Simulation summary

Calculations on one Cl2 molecule on free-standing graphene with a six-atom hole (one ring) whose 6 rim atoms are replaced by N with r2SCAN+rVV10 (remark: r2SCAN+rVV10 missed its lab check on the few such cases measured) yield an energy of the penetration transition state with respect to the free gas of 0.78 eV, an energy of physisorption (negative if energetically favourable) of -0.400 eV, an energy change from the free gas to the well inside the opening of 0.237 eV, a permeation barrier from the physisorbed state of 1.18 eV and a barrier from the energy minimum inside the pore to the highest point along the translocation pathway of 0.54 eV.
Calculations on one N2 molecule on free-standing monolayer 1H-MoS2 with one Mo vacancy with RPBE-D3(0) on r2SCAN+rVV10 geometries (remark: r2SCAN+rVV10 missed its lab check on the few such cases measured; one such state, which may not be the lowest) yield an energy relative to the free gas (chemisorbed) of 3.03 eV.
Calculations on one NH3 on free-standing 1L h-BN with a ring hexavacancy (6 edge atoms, one H each) with rev-vdW-DF2 on r2SCAN+rVV10 geometries (remark: r2SCAN+rVV10 missed its lab check on the few such cases measured; the molecule pulls one of the sheet's atoms from its place; one such state, which may not be the lowest) yield an energy relative to the free gas (chemisorbed) of -0.36 eV.